compound & space group & case & functional & remark & maximum directional κL at 300 K from the r2SCAN+U phonon Boltzmann transport equation [W/m·K] & orientation-averaged κph at 300 K with all elements monoisotopic (Boltzmann transport, r2SCAN with a Hubbard U correction) [W/m·K] & lattice thermal conductivity along the a axis at 300 K from the Boltzmann transport equation with r2SCAN+U [W/m·K] & r2SCAN+U phonon thermal conductivity in the b direction at 300 K from the Boltzmann transport equation [W/m·K] & c-axis lattice thermal conductivity at 300 K from the Boltzmann transport equation with r2SCAN+U [W/m·K] \\
\hline
MgVO2 (magnesium vanadium oxide) & P4/mmm & temperature: 300 & r2SCAN+U & without scattering by spins & 43.77 & 42.65 & 43.77 & 43.77 & 35.80 \\